DFT results

r²SCAN+rVV10 gives trigonal NaLiCeBr6 (P-31c) a calculated least direct gap of 1.40 eV. DFT-HSE06 predicts that monoclinic CsRbTiS3 (C2/m) has a calculated least direct gap of 2.55 eV and a calculated band gap with spin-orbit coupling of 2.54 eV. GW (G0W0 from r²SCAN) gives BaCrF6 (C2/m) a calculated least direct gap of 3.44 eV, a calculated band gap with spin-orbit coupling of 3.43 eV, a distance between the two spins' valence tops of 2.05 eV, a distance between the two spins' conduction bottoms of 1.36 eV, a quasiparticle weight at valence top of 0.71 and a quasiparticle weight at conduction bottom of 0.71. DFT-HSE06 predicts that NaTlS3 (Cm) has a calculated least direct gap of 2.12 eV, a calculated band gap with spin-orbit coupling of 1.72 eV and a calculated least direct gap with spin-orbit coupling of 1.85 eV. DFT-HSE06 gives orthorhombic PS2F (Pnna) a calculated least direct gap of 3.06 eV and a calculated band gap with spin-orbit coupling of 2.85 eV. DFT-HSE06 predicts that monoclinic KNaPuSe3 (P2_1/m) has a calculated least direct gap of 1.23 eV. DFT-HSE06 gives orthorhombic SrMgO2 (Pnma) a calculated least direct gap of 5.25 eV and a calculated band gap with spin-orbit coupling of 5.25 eV. DFT-HSE06 gives triclinic C8H12BClN4Se2Zn (P-1) a calculated least direct gap of 4.39 eV and a calculated band gap with spin-orbit coupling of 4.26 eV.